The reaction O-H* + CoCp2 → O-Co(C5H5)* + CpH (CoCp2 = bis(cyclopentadienyl)cobalt) at a full inhibitor layer of (dimethylamino)trimethylsilane (bound by SiMe3(NMe2) + H* → SiC3H9* + C2H7N; 2.8 per nm²) on amorphous SiO₂ surface with an OH density of 4.1 nm⁻² (surface cell area 1.45 nm²) was studied in r2SCAN+rVV10 (remark: not checked against measurements; a spectator ligand has slipped on or left its metal; one patch of a glass that a learned potential made; the slab has a lower form), where its reaction energy (from the separated reactants to the adsorbed products) equals 2.18 eV. Within optB88-vdW//r2SCAN+rVV10, the reaction Ru(C6H6)(chd) → Ru(C6H6)* + chd* (Ru(C6H6)(chd) = (benzene)(1,3-cyclohexadiene)ruthenium) on clean Mo(110) (surface cell area 1.12 nm²) (remark: not checked against measurements) is found to have a reaction energy (from the separated reactants to the adsorbed products) of -4.55 eV.